First-principles data

Sn replacing Ru at the coherent twin interface with (10-12) twin plane in Ru [P63/mmc, no. 194] was studied in PBEsol on r²SCAN geometries (remark: not checked against measurements; the reference site may not be converged), where its segregation energy at the smaller site in the fault plane (negative = bound) equals -0.074 eV and its E_seg at the most stable site near the fault, negative for binding equals -0.513 eV.
Within PBEsol on r²SCAN geometries, B replacing Si at the coherent twin interface with (111) twin plane in SiC [F-43m, no. 216] (rotation-type twin, total supercell charge -1) (remark: not checked against measurements) is found to have a dopant segregation energy at the site closest to the fault plane, taken from the side of the polar fault with the lower dopant energy, negative values meaning segregation is favored of 0.018 eV and a dopant segregation energy at the most favorable site near the fault, taken from the side of the polar fault with the lower dopant energy, negative values meaning segregation is favored of 0.002 eV.